DFT results

crystal, space group, system, functional, mean atomic volume [Å³/atom]
Ta₄Os₂NiPdSn₄, I4̄, (001) plane strained biaxially by +1.5%, hybrid DFT (HSE06), 20
PdNiSn₄, P4/mmm, -, DFT (PBEsol), 21
BAl₃P₄, Amm2, -, DFT (PBEsol), 18
In2Sb2Al3As7, R3m, -, PET-OMat-S (machine-learned potential), 28
WMo₂Si₂C₅, P3m1, -, DFT (LDA), 11
ordered Ge₀.₂₅Sn₀.₇₅Te₀.₂₅Se₀.₇₅, Amm2, -, DFT (r2SCAN), 28
Sr₉Cd₄Bi₉, Pbam, (010) plane strained biaxially by +2%, HISS, 36
ordered InP₀.₅As₀.₅, P4/mmm, -, DFT (PBEsol), 21
carbon bisulfide, Pa3̄, (001) plane strained biaxially by +1.6%, r²SCAN+D3(BJ), 27
ordered Ga₀.₂Al₀.₈P₀.₂As₀.₈, R3m, -, DFT (r2SCAN), 22
C3H5NSe2, P-1, -, r²SCAN+D3(BJ), 13
Si3GeSn2, P3m1, -1% biaxial strain in the (0001) plane, PET-OMat-S (machine-learned potential), 25